Simulation summary

Within r²SCAN+rVV10, charge-compensated La/Ge co-doped polar orthorhombic Hf0.5Zr0.5O2 (Pca2_1) with La on 6.25% and Ge on 3.12% of cation sites and vacancies on 1.56% of O sites (stress-free, one quasi-random Zr15Hf14La2GeO63 cell) is found to have a mean static permittivity (at fixed strain) of 24.0, a static permittivity along the long axis a (at fixed strain) of 20.3, a static permittivity along b (at fixed strain) of 25.9 and a static permittivity along the polar axis c (at fixed strain) of 25.9.
a single Cu adatom on 1 ML pseudomorphic Cu/Ru(0001) was studied in PBEsol (remark: not checked against measurements; the added element's arrangement is assumed), where its hopping diffusion barrier in the easiest direction equals 0.088 eV.
An inhibitor layer of hexafluoroacetylacetone (enol) (bound by Hhfac + OH* → C5HO2F6* + H2O) on SiOCH, modeled as methylated amorphous SiO2 with 2.8 Si-CH3 and 1.4 OH per nm² (1.45 nm² cell) was studied in ωB97M-V//r²SCAN+rVV10 (remark: r2SCAN+rVV10 missed its lab check on layers' densities and losses; another form might fill its gaps; one patch of a glass that a learned potential made; the slab may have a lower form; this layer may not form), where its saturation coverage (until sites run out or further molecules gain over 0.6 eV less than the first) equals 0.7 molecules per nm².
a single Rh adatom at an Al-substituted B-type step of Rh(111), with every second edge atom replaced by Al was studied in transition-state theory on r²SCAN+rVV10 with PBEsol's prefactor (remark: this method missed its lab check on barriers; the adatom is metastable, as it's lower once it enters or rearranges the surface; the slab's magnetism may be an artefact; the added element's arrangement is assumed), where its rate per path of descending the step by a hop (25 °C) equals 0.031 s⁻¹, its rate per path of descending the step by a hop (100 °C) equals 19 s⁻¹, its rate per path of descending the step by a hop (250 °C) equals 28000 s⁻¹ and its rate per path of descending the step by a hop (400 °C) equals 1.6e+06 s⁻¹.